Simulation summary

Crystal  Symmetry  System  Method  Remark  Result
C₆Hf₅Ta  C2/m, No. 12  -  DFT (PBEsol)  -  energy of formation -1.0 eV per atom
GaNiSe₂  P4̄m2, No. 115  -  DFT (PBEsol)  -  volume 21 Å³ per atom
CuGeLa  P6̄m2, No. 187  +1.5% biaxial strain in the (0001) plane  PBEsol+SOC  without LO-TO splitting  top optical phonon 206 cm⁻¹
BAl6P2As5  Imm2  +1% biaxial strain in the (001) plane  PET-MAD-S 1.6+D3(BJ) (machine-learned potential)  -  volume 21 Å³ per atom